Formula  System  Theory  Remark  Result
pristine (100) surface of TiN  reaction C6H5S* + H2 → PhSH + H* at a full inhibitor layer of benzenethiol (bound by PhSH → C6H5S* + ½ H2; 2.8 per nm²), slab cell with a surface area of 1.78 nm²  r2SCAN+rVV10  this method missed its lab check on layers' densities and losses; other bonds change too  reaction energy (from the separated reactants to the separated products) 2.27 eV; desorption energy of the gaseous product 1.56 eV
a-HfO2 slab with 6.7 surface OH per nm²  reaction C8H11O3Si* + H* → C8H12O3Si at a full inhibitor layer of trimethoxy(phenyl)silane (bound by SiPh(OMe)3 + H* → SiC8H11O2* + CH4O; 2.5 per nm²), slab cell with a surface area of 1.19 nm²  r2SCAN+rVV10  this method missed its lab check on layers' densities and losses; one patch of a glass that a learned potential made  reaction energy (to the adsorbed products) 0.81 eV; reaction energy (to the separated products) 2.20 eV; desorption energy of the gaseous product 1.39 eV
α-cristobalite SiO2(101) with 4.9 Cl per nm²  reaction MoOCl4 → MoOCl3* + Cl* (opening one of the surface's Si-O bonds), 1.63 nm² cell  HSE06-D3(BJ)//r2SCAN+rVV10  not checked against measurements  reaction energy (from the separated reactants to the adsorbed products) 1.30 eV